Computed values

At the r2SCAN shifted to the HSE06 gap level, Dy5(BO3)2F9 [C2/c] shows a n (λ = 589 nm, E nearly ⊥ bc) of 1.67, a n (λ = 589 nm, E at 3° to c) of 1.70 and a refractive index along the b axis at 589 nm of 1.70.

According to r2SCAN, tetragonal WPt12Sn3 [P4/mmm, no. 123] has an unscreened plasma frequency of 2.57 eV, a root-mean-square Fermi velocity of 3.22 ×10⁵ m/s, a figure of merit ρ_0λ of 26.7 ×10⁻¹⁶ Ω m², a minimum plasma energy ħω_p of 1.87 eV, a ħω_p (max) of 2.85 eV and a best-axis ρλ of 21.9 ×10⁻¹⁶ Ω m².

According to HSE06, monoclinic Ag3MnI2Cl6 [C2/m, no. 12] has a calculated band gap E_g of 0.00 eV.

At the HSE06 level, cubic CsRb2IrH6 [Fm-3m, no. 225] shows a calculated smallest direct band-gap energy E_g,dir of 4.61 eV, a calculated E_g^SOC of 4.18 eV and a calculated min. direct gap (incl. SOC) of 4.21 eV.

According to r2SCAN, Ba2Mg3In5 [P-4m2] has a resistivity × MFP, worst axis of 32.6 ×10⁻¹⁶ Ω m².

According to r2SCAN + spin-orbit coupling, Ca2CuZn2As3 [P63/mmc] has a r2SCAN gap with SOC of 0.32 eV.

At the r2SCAN level, Ti2ZnIn [I4/mmm] shows a cell volume per atom of 17.3 Å^3/atom.

At the r2SCAN level, hexagonal Sc6OsTe2 [P-62m, no. 189] shows a main component V_zz of the EFG tensor at Te of -6.98 ×10²¹ V/m² and an asymmetry parameter of the electric field gradient at Te of 0.00.

At the r2SCAN level, tetragonal Co3Ni2 [P4/mmm, no. 123] shows a magnetization M of 1.40 μ_B/atom. In the lab, Co0.6Ni0.4 (alloy, Fm-3m) shows a saturation moment per atom of 1.33 μB.

According to r2SCAN+rVV10, triclinic FeC6H2O4N2·2H2O [P-1, no. 2] has an elastic constant C11 of 77.1 GPa, an elastic constant C12 of 25.9 GPa, an elastic constant C13 of 49.7 GPa, an elastic constant C22 of 31.9 GPa, an elastic constant C23 of 25.5 GPa and an elastic constant C33 of 121 GPa.

At the r2SCAN+rVV10 level, monoclinic VSbSe4 [C2/m, no. 12] shows an effective hole mass for density of states calculations of 1.1 m_0, a N_V (300 K) of 2.8e+19 cm⁻³ and a separation of the two highest valence bands in the VBM spin channel of 0.02 eV.

According to r2SCAN, orthorhombic Nb2Rh3Ir3 [Pmmm, no. 47] has a d_NN(Nb–Ir) of 2.74 Å, a d_NN(Rh–Ir) of 2.74 Å and a first-neighbor distance r(Rh–Rh) of 2.74 Å.

According to r2SCAN+rVV10, orthorhombic C3H3IO2 [Cmce, no. 64] has an average Bader volume of C of 9.5 Å3, an average Bader volume of H of 4.1 Å3, an average Bader volume of O of 17.2 Å3 and an average Bader volume of I of 42.3 Å3.

At the r2SCAN level, rhombohedral Sr3Al2(SeO3)6 [R-3c, no. 167] shows a main component V_zz of the EFG tensor at Sr of -6.70 ×10²¹ V/m², an asymmetry parameter of the electric field gradient at Sr of 0.84, a Sr quadrupolar coupling constant C_Q (absolute value) of 49.4 MHz, a max. NQR freq. (Sr) of 7.74 MHz, a main component V_zz of the EFG tensor at Se of -36.6 ×10²¹ V/m² and an asymmetry parameter of the electric field gradient at Se of 0.14.

At the r2SCAN+U level, monoclinic La2CoF8 [C2/m, no. 12] shows a depth of the other spin channel's band edge below the valence band maximum of 0.81 eV and a width of the fully spin-polarized energy window above the CBM of 0.76 eV.

According to r2SCAN+U, monoclinic CaFe3O(PO4)3 [P2_1/m, no. 11] has an elastic constant C46 of 1.7 GPa.